DFT results

AlGaO3 [R32] by r2SCAN meta-GGA => mean coefficient of linear thermal expansion at 100 K 1.6 ppm/K, mean coefficient of linear thermal expansion at 200 K 4.5 ppm/K, mean coefficient of linear thermal expansion at room temperature 6.3 ppm/K, mean coefficient of linear thermal expansion at 400 K 7.3 ppm/K, mean coefficient of linear thermal expansion at 500 K 7.9 ppm/K, mean coefficient of linear thermal expansion at 700 K 8.5 ppm/K
Ga5P3Se2S [Pmm2] by r2SCAN meta-GGA (remark: signs depend on the cell's orientation) => optical-phonon contribution to the Pockels tensor element r51 -0.03 pm/V, optical-phonon contribution to the Pockels tensor element r13 -0.19 pm/V, optical-phonon contribution to the Pockels tensor element r23 0.57 pm/V, optical-phonon contribution to the Pockels tensor element r42 0.58 pm/V, optical-phonon contribution to the Pockels tensor element r33 0.12 pm/V
LiMg2N4Re [Pmn21], at 600 K by r2SCAN meta-GGA => phonon frequency below which 50% of the heat is carried for a grain size of 100 nm 89 cm-1, phonon frequency below which 90% of the heat is carried for a grain size of 100 nm 236 cm-1
NiO6TaTi [P42nm] by r2SCAN+U and HSE06 (remark: signs depend on the cell's orientation) => d15 coefficient 1.4 pC/N, d31 coefficient -0.3 pC/N, d33 coefficient 0.5 pC/N